{"compound": "gallium mononitride", "space_group": "P63mc, no. 186", "system": "ordered alloy with Al substituting for 1 of 8 Ga atoms, wurtzite, charge-neutral Ga7AlN8 supercell, space group P3m1", "method": "r²SCAN", "remark": "good to about 1 Å³", "solute-induced change in volume ΔV per atom of aluminum, referenced to the pure matrix [Å^3]": -2.1}